Simulation summary

Task: estimate the DFT-PBEsol result for randomly placed Ta atoms on Al sites in aluminum [#225] (12.0 defects per 100 lattice sites).
Answer: r.m.s. atomic displacement √⟨u²⟩ relative to the lattice sites 0.08 angstrom and maximum principal strain of any cell against the equal-volume ideal crystal, uncertainty up to 2 percentage points 0.8 %

Task: estimate the DFT-PBEsol result for randomly placed Ge atoms on Ir sites in Ir [Fm-3m] (12.0 per 100 lattice sites).
Answer: r.m.s. atomic displacement √⟨u²⟩ relative to the lattice sites 0.08 angstrom and maximum principal strain of any cell against the equal-volume ideal crystal, uncertainty up to 2 percentage points 0.4 %